Relaxed structures from a DFT study of these cases, among others:
- the reaction 1/2 S2(g) → S(surface) on initially bare ZrN(100), after adsorbing 1.2 S per nm²
- the reaction S(g) → S(surface) on initially bare ZrN(100), after adsorbing 1.2 S per nm²
- the reaction H2S(g) → S(surface) + H2(g) on initially bare ZrN(100), after adsorbing 1.2 S per nm²
- the removal of one surface atom as Zr(g) on initially bare ZrN(100), after adsorbing 1.2 S per nm²
- the removal of one surface atom as Zr(g) on bare ZrN(100)
- the reaction 1/2 S2(g) → S(surface) on initially bare ZrN(100), after adsorbing 2.4 S per nm²
- the reaction S(g) → S(surface) on initially bare ZrN(100), after adsorbing 2.4 S per nm²
- the reaction H2S(g) → S(surface) + H2(g) on initially bare ZrN(100), after adsorbing 2.4 S per nm²

They can include metastable forms and reference structures, such as a clean host or a free molecule. Learned potentials proposed many of the starting structures, and made any amorphous part.

The surface at one coverage (N32SZr32), relaxed in r2SCAN+rVV10 with the first 32 atoms held:
65
Lattice="9.1544 0 0 0 9.1544 0 0 0 26" pbc="T T F"
N 0 0 2
Zr 2.289 0 2
N 4.577 0 2
Zr 6.866 0 2
Zr 0 2.289 2
N 2.289 2.289 2
Zr 4.577 2.289 2
N 6.866 2.289 2
N 0 4.577 2
Zr 2.289 4.577 2
N 4.577 4.577 2
Zr 6.866 4.577 2
Zr 0 6.866 2
N 2.289 6.866 2
Zr 4.577 6.866 2
N 6.866 6.866 2
Zr 0 0 4.289
N 2.289 0 4.289
Zr 4.577 0 4.289
N 6.866 0 4.289
N 0 2.289 4.289
Zr 2.289 2.289 4.289
N 4.577 2.289 4.289
Zr 6.866 2.289 4.289
Zr 0 4.577 4.289
N 2.289 4.577 4.289
Zr 4.577 4.577 4.289
N 6.866 4.577 4.289
N 0 6.866 4.289
Zr 2.289 6.866 4.289
N 4.577 6.866 4.289
Zr 6.866 6.866 4.289
Zr 2.307 0.018 6.549
Zr 4.559 2.271 6.549
Zr 6.836 0.002 6.572
Zr 0.03 2.286 6.572
N 6.871 2.29 6.621
Zr 2.291 4.548 6.572
N 0.007 4.571 6.611
N 4.579 4.582 6.62
Zr 6.874 4.586 6.573
N 2.287 6.861 6.621
Zr 4.575 6.895 6.572
N 6.859 6.872 6.61
Zr 9.146 6.857 6.573
N 9.149 9.153 6.62
N 4.57 0.008 6.689
N 2.296 2.281 6.689
N 4.668 2.38 8.704
N 2.197 9.063 8.704
Zr 6.873 2.303 8.769
Zr 0.007 4.57 8.78
Zr 4.591 4.585 8.769
Zr 2.275 6.859 8.769
Zr 6.858 6.874 8.78
Zr 9.147 9.14 8.769
N 6.836 0.016 8.907
N 0.03 2.273 8.906
N 2.304 4.547 8.906
N 6.872 4.584 8.913
N 4.561 6.896 8.907
N 9.148 6.859 8.913
Zr 4.537 0.04 9.019
Zr 2.329 2.248 9.02
S 3.432 1.146 11.06

The surface at one coverage (N32S2Zr32), relaxed in r2SCAN+rVV10 with the first 32 atoms held:
66
Lattice="9.1544 0 0 0 9.1544 0 0 0 26" pbc="T T F"
N 0 0 2
Zr 2.289 0 2
N 4.577 0 2
Zr 6.866 0 2
Zr 0 2.289 2
N 2.289 2.289 2
Zr 4.577 2.289 2
N 6.866 2.289 2
N 0 4.577 2
Zr 2.289 4.577 2
N 4.577 4.577 2
Zr 6.866 4.577 2
Zr 0 6.866 2
N 2.289 6.866 2
Zr 4.577 6.866 2
N 6.866 6.866 2
Zr 0 0 4.289
N 2.289 0 4.289
Zr 4.577 0 4.289
N 6.866 0 4.289
N 0 2.289 4.289
Zr 2.289 2.289 4.289
N 4.577 2.289 4.289
Zr 6.866 2.289 4.289
Zr 0 4.577 4.289
N 2.289 4.577 4.289
Zr 4.577 4.577 4.289
N 6.866 4.577 4.289
N 0 6.866 4.289
Zr 2.289 6.866 4.289
N 4.577 6.866 4.289
Zr 6.866 6.866 4.289
Zr 4.6 2.311 6.55
Zr 6.843 4.555 6.55
Zr 0.023 6.888 6.55
Zr 2.266 9.132 6.55
Zr 6.892 0.026 6.567
N 2.281 2.297 6.637
Zr 9.128 2.262 6.567
N 0.008 4.569 6.637
Zr 2.315 4.604 6.567
Zr 4.551 6.839 6.567
N 6.858 6.874 6.637
N 4.585 9.146 6.637
N 0 0 6.698
N 6.866 2.288 6.698
N 4.577 4.577 6.698
N 2.289 6.866 6.698
N 2.376 0.088 8.707
N 4.489 2.201 8.707
N 6.954 4.665 8.707
N 9.067 6.778 8.707
Zr 4.569 0.008 8.771
Zr 2.297 2.28 8.771
Zr 9.146 4.585 8.771
Zr 6.874 6.857 8.771
N 6.88 0.014 8.909
N 9.141 2.275 8.909
N 2.302 4.591 8.909
N 4.563 6.852 8.909
Zr 6.835 2.319 9.034
Zr 4.607 4.547 9.034
Zr 2.258 6.896 9.034
Zr 0.03 9.124 9.034
S 5.723 3.435 11.034
S 1.145 8.012 11.034

The surface at one coverage (N32S4Zr32), relaxed in r2SCAN+rVV10 with the first 32 atoms held:
68
Lattice="9.1544 0 0 0 9.1544 0 0 0 26" pbc="T T F"
N 0 0 2
Zr 2.289 0 2
N 4.577 0 2
Zr 6.866 0 2
Zr 0 2.289 2
N 2.289 2.289 2
Zr 4.577 2.289 2
N 6.866 2.289 2
N 0 4.577 2
Zr 2.289 4.577 2
N 4.577 4.577 2
Zr 6.866 4.577 2
Zr 0 6.866 2
N 2.289 6.866 2
Zr 4.577 6.866 2
N 6.866 6.866 2
Zr 0 0 4.289
N 2.289 0 4.289
Zr 4.577 0 4.289
N 6.866 0 4.289
N 0 2.289 4.289
Zr 2.289 2.289 4.289
N 4.577 2.289 4.289
Zr 6.866 2.289 4.289
Zr 0 4.577 4.289
N 2.289 4.577 4.289
Zr 4.577 4.577 4.289
N 6.866 4.577 4.289
N 0 6.866 4.289
Zr 2.289 6.866 4.289
N 4.577 6.866 4.289
Zr 6.866 6.866 4.289
N 6.897 2.257 6.499
N 4.586 4.568 6.529
Zr 6.861 0.003 6.587
Zr 2.247 0.063 6.585
N 2.354 2.339 6.648
Zr 4.643 2.325 6.589
Zr 9.152 2.293 6.587
Zr 6.83 4.512 6.589
Zr 2.358 4.603 6.616
Zr 4.551 6.797 6.616
N 6.815 6.8 6.648
N 2.239 6.916 6.623
Zr 9.091 6.907 6.585
N 9.117 0.038 6.726
N 0.029 4.594 6.68
N 4.56 9.126 6.68
N 4.67 2.11 8.689
N 0.342 2.364 8.735
N 7.044 4.484 8.689
N 6.79 8.812 8.735
N 2.281 0.134 8.845
Zr 0.026 4.501 8.817
N 2.245 4.714 8.843
N 4.44 6.909 8.843
N 9.021 6.873 8.845
Zr 4.653 9.129 8.817
Zr 2.038 7.116 8.864
Zr 8.875 0.279 8.984
Zr 2.479 2.406 9.017
Zr 6.748 6.676 9.017
Zr 6.001 3.154 9.972
Zr 3.725 5.43 10.439
S 7.543 1.611 10.923
S 3.625 3.043 11.27
S 6.111 5.529 11.27
S 2.223 6.931 11.44

The surface at one coverage (N32S6Zr32), relaxed in r2SCAN+rVV10 with the first 32 atoms held:
70
Lattice="9.1544 0 0 0 9.1544 0 0 0 26" pbc="T T F"
N 0 0 2
Zr 2.289 0 2
N 4.577 0 2
Zr 6.866 0 2
Zr 0 2.289 2
N 2.289 2.289 2
Zr 4.577 2.289 2
N 6.866 2.289 2
N 0 4.577 2
Zr 2.289 4.577 2
N 4.577 4.577 2
Zr 6.866 4.577 2
Zr 0 6.866 2
N 2.289 6.866 2
Zr 4.577 6.866 2
N 6.866 6.866 2
Zr 0 0 4.289
N 2.289 0 4.289
Zr 4.577 0 4.289
N 6.866 0 4.289
N 0 2.289 4.289
Zr 2.289 2.289 4.289
N 4.577 2.289 4.289
Zr 6.866 2.289 4.289
Zr 0 4.577 4.289
N 2.289 4.577 4.289
Zr 4.577 4.577 4.289
N 6.866 4.577 4.289
N 0 6.866 4.289
Zr 2.289 6.866 4.289
N 4.577 6.866 4.289
Zr 6.866 6.866 4.289
N 0.021 0.021 6.506
N 6.845 6.845 6.506
Zr 2.287 0.041 6.642
Zr 0.041 2.287 6.641
N 2.31 2.31 6.551
N 4.556 4.555 6.551
Zr 6.825 4.579 6.642
Zr 4.579 6.825 6.641
Zr 9.122 6.898 6.623
Zr 6.898 9.122 6.624
Zr 4.57 2.296 6.674
N 6.887 2.261 6.654
Zr 2.296 4.57 6.674
N 9.133 4.604 6.654
N 2.261 6.887 6.654
N 4.604 9.133 6.654
N 6.853 0.013 8.705
N 9.133 2.478 8.738
N 6.887 4.388 8.738
N 0.012 6.854 8.705
N 4.388 6.887 8.738
N 2.478 9.133 8.738
N 4.761 2.105 8.841
N 2.105 4.761 8.841
Zr 6.991 2.164 9.071
Zr 9.029 4.702 9.071
Zr 2.164 6.991 9.071
Zr 4.702 9.029 9.071
Zr 3.433 3.433 9.786
Zr 1.1 1.1 9.931
Zr 5.766 5.766 9.931
Zr 8.011 8.009 10.202
S 8.02 1.225 11.225
S 8 5.64 11.225
S 1.226 8.019 11.225
S 5.641 8 11.225
S 2.301 2.302 11.566
S 4.564 4.564 11.566

The surface at one coverage (N32S8Zr32), relaxed in r2SCAN+rVV10 with the first 32 atoms held:
72
Lattice="9.1544 0 0 0 9.1544 0 0 0 26" pbc="T T F"
N 0 0 2
Zr 2.289 0 2
N 4.577 0 2
Zr 6.866 0 2
Zr 0 2.289 2
N 2.289 2.289 2
Zr 4.577 2.289 2
N 6.866 2.289 2
N 0 4.577 2
Zr 2.289 4.577 2
N 4.577 4.577 2
Zr 6.866 4.577 2
Zr 0 6.866 2
N 2.289 6.866 2
Zr 4.577 6.866 2
N 6.866 6.866 2
Zr 0 0 4.289
N 2.289 0 4.289
Zr 4.577 0 4.289
N 6.866 0 4.289
N 0 2.289 4.289
Zr 2.289 2.289 4.289
N 4.577 2.289 4.289
Zr 6.866 2.289 4.289
Zr 0 4.577 4.289
N 2.289 4.577 4.289
Zr 4.577 4.577 4.289
N 6.866 4.577 4.289
N 0 6.866 4.289
Zr 2.289 6.866 4.289
N 4.577 6.866 4.289
Zr 6.866 6.866 4.289
N 0 0 6.519
N 2.289 2.289 6.519
N 4.577 4.577 6.519
N 6.866 6.866 6.519
N 4.577 0 6.576
N 6.866 2.289 6.576
N 0 4.577 6.576
N 2.289 6.866 6.576
Zr 2.278 0.01 6.796
Zr 0.01 2.278 6.795
Zr 4.567 2.299 6.795
Zr 2.299 4.567 6.796
Zr 6.856 4.588 6.796
Zr 4.588 6.856 6.795
Zr 9.144 6.876 6.795
Zr 6.876 9.144 6.796
N 6.754 0.112 8.789
N 4.689 2.177 8.789
N 9.043 2.4 8.789
N 6.978 4.465 8.79
N 2.177 4.689 8.789
N 0.112 6.754 8.789
N 4.466 6.977 8.789
N 2.4 9.043 8.79
Zr 4.577 0 9.382
Zr 6.866 2.288 9.382
Zr 0 4.577 9.382
Zr 2.289 6.866 9.382
Zr 1.143 1.145 10.214
Zr 3.435 3.431 10.214
Zr 5.721 5.723 10.214
Zr 8.012 8.008 10.214
S 8.039 1.115 11.353
S 3.405 1.172 11.354
S 1.173 3.405 11.353
S 5.694 3.461 11.354
S 3.461 5.692 11.353
S 7.982 5.749 11.354
S 1.117 8.039 11.354
S 5.751 7.982 11.353

The surface at one coverage (N32S12Zr32), relaxed in r2SCAN+rVV10 with the first 32 atoms held:
76
Lattice="9.1544 0 0 0 9.1544 0 0 0 26" pbc="T T F"
N 0 0 2
Zr 2.289 0 2
N 4.577 0 2
Zr 6.866 0 2
Zr 0 2.289 2
N 2.289 2.289 2
Zr 4.577 2.289 2
N 6.866 2.289 2
N 0 4.577 2
Zr 2.289 4.577 2
N 4.577 4.577 2
Zr 6.866 4.577 2
Zr 0 6.866 2
N 2.289 6.866 2
Zr 4.577 6.866 2
N 6.866 6.866 2
Zr 0 0 4.289
N 2.289 0 4.289
Zr 4.577 0 4.289
N 6.866 0 4.289
N 0 2.289 4.289
Zr 2.289 2.289 4.289
N 4.577 2.289 4.289
Zr 6.866 2.289 4.289
Zr 0 4.577 4.289
N 2.289 4.577 4.289
Zr 4.577 4.577 4.289
N 6.866 4.577 4.289
N 0 6.866 4.289
Zr 2.289 6.866 4.289
N 4.577 6.866 4.289
Zr 6.866 6.866 4.289
N 9.042 4.246 6.309
N 4.407 0 6.432
N 6.841 2.46 6.437
N 4.736 4.559 6.425
N 2.627 6.954 6.365
N 0.079 0.099 6.465
N 2.366 2.155 6.459
N 6.771 6.788 6.462
Zr 6.881 4.637 6.693
Zr 2.236 9.136 6.688
Zr 4.604 2.243 6.798
Zr 4.662 7.012 6.843
Zr 8.91 2.181 6.875
Zr 1.72 5.124 6.989
Zr 8.171 7.83 7.74
N 0.455 6.46 7.834
N 4.582 2.113 8.844
S 0.739 3.535 8.91
S 7.865 1.185 9.194
S 6.722 4.69 9.243
S 3.202 5.409 9.189
S 5.463 7.903 9.218
S 2.117 0.226 9.265
Zr 2.997 2.794 9.797
Zr 0.626 6.03 9.911
N 8.357 7.515 9.859
Zr 5.531 1.154 10.516
Zr 8.176 3.243 10.875
Zr 3.543 7.548 10.896
Zr 6.94 6.577 11.133
Zr 0.093 8.946 11.084
N 1.504 7.31 11.373
N 8.648 5.231 11.491
N 3.974 2.596 11.566
N 6.639 2.353 11.753
N 4.345 9.128 11.775
S 0.977 2.138 12.017
S 4.674 5.914 12.364
S 7.302 8.586 12.514
Zr 5.378 3.509 12.765
Zr 3.177 1.136 12.862
S 7.88 5.007 13.013
S 1.624 7.949 12.986
S 4.48 2.204 14.629

The surface at one coverage (N32S16Zr32), relaxed in r2SCAN+rVV10 with the first 32 atoms held:
80
Lattice="9.1544 0 0 0 9.1544 0 0 0 26" pbc="T T F"
N 0 0 2
Zr 2.289 0 2
N 4.577 0 2
Zr 6.866 0 2
Zr 0 2.289 2
N 2.289 2.289 2
Zr 4.577 2.289 2
N 6.866 2.289 2
N 0 4.577 2
Zr 2.289 4.577 2
N 4.577 4.577 2
Zr 6.866 4.577 2
Zr 0 6.866 2
N 2.289 6.866 2
Zr 4.577 6.866 2
N 6.866 6.866 2
Zr 0 0 4.289
N 2.289 0 4.289
Zr 4.577 0 4.289
N 6.866 0 4.289
N 0 2.289 4.289
Zr 2.289 2.289 4.289
N 4.577 2.289 4.289
Zr 6.866 2.289 4.289
Zr 0 4.577 4.289
N 2.289 4.577 4.289
Zr 4.577 4.577 4.289
N 6.866 4.577 4.289
N 0 6.866 4.289
Zr 2.289 6.866 4.289
N 4.577 6.866 4.289
Zr 6.866 6.866 4.289
N 6.753 2.217 6.332
N 6.872 7.066 6.321
N 4.888 0.228 6.436
N 2.334 2.363 6.386
N 4.393 4.513 6.433
N 0.086 4.648 6.429
N 9.133 8.953 6.4
N 1.782 6.582 6.508
Zr 7.012 0.084 6.707
Zr 4.507 2.182 6.94
Zr 2.223 4.446 6.911
S 2.796 7.814 6.873
Zr 8.774 6.648 7.268
Zr 7.927 3.411 7.499
Zr 5.401 6.042 7.457
Zr 1.365 0.943 7.696
N 3.732 7.299 8.149
N 7.159 5.285 8.181
N 3.354 1.276 8.623
N 9.088 2.104 8.607
N 7.02 8.617 8.65
N 2.624 4.341 8.94
Zr 4.812 8.972 9.149
S 5.903 2.544 9.229
S 0.951 7.848 9.34
S 8.095 5.112 9.593
Zr 3.439 2.814 10.133
Zr 2.73 6.028 10.075
S 5.181 6.452 10.141
S 7.104 8.502 10.246
Zr 8.515 2.536 10.556
N 7.836 0.551 11.116
S 1.565 1.683 11.352
S 4.572 0.757 11.613
N 3.8 4.393 11.602
S 0.635 5.128 11.618
Zr 0.021 7.881 11.828
Zr 5.684 5.091 12.315
S 2.451 7.371 12.548
S 7.163 3.134 12.78
S 7.062 7.182 12.999
Zr 6.727 0.619 13.168
Zr 2.618 4.709 13.21
Zr 2.73 0.737 13.448
S 0.118 0.159 13.9
S 4.614 5.474 14.401
S 2.19 2.797 14.642
S 4.87 0.408 14.728
